First-principles data

compound; symmetry; case; method; remark; result
InGaZnO4; No. 10; pair made of a F atom occupying an O lattice site and an Al atom occupying a Ga lattice site (F_O–Al_Ga), Ga and Zn in ordered rows, +1 charge state, oxygen site bonded to 1 Ga at 1.94 Å and 3 In at 2.21–2.23 Å; r²SCAN; such values missed their lab check, which had only other elements; "In 3d binding-energy shift from the defect-free crystal in the initial-state approximation (average of 3 atoms 3.1 Å from the defect center) 0.55 eV; Ga 2p binding energy shift relative to defect-free bulk in the initial-state approximation (single atom 3.4 Å from the defect centre) 0.27 eV; Ga 2p binding energy shift relative to defect-free bulk in the initial-state approximation (single atom 3.8 Å from the defect centre) 0.39 eV; Zn 2p binding-energy shift from the defect-free crystal in the initial-state approximation (average of 2 atoms 3.9 Å from the defect center) 0.38 eV"
c-In2O3; -; pair made of interstitial H and a C atom occupying an O lattice site (H_i–C_O), charge state -1; r²SCAN; such values missed their lab check, which had only other elements; "In 3d binding energy shift from the defect-free crystal in the initial-state approximation, for one atom 2.2 Å from the defect centre (lower value of 2 site types at this distance) -0.64 eV; In 3d BE(defective) − BE(pristine), initial state only, 2-atom mean for the higher-valued of 2 kinds of site at 2.2 Å from the defect centre -0.49 eV; In 3d binding energy shift relative to defect-free bulk in the initial-state approximation (single atom 2.9 Å from the defect centre) -0.23 eV; In 3d binding energy shift relative to defect-free bulk in the initial-state approximation (single atom 3.3 Å from the defect centre) -0.39 eV; In 3d binding-energy shift from the defect-free crystal in the initial-state approximation (average of 2 atoms 3.4 Å from the defect center) -0.27 eV"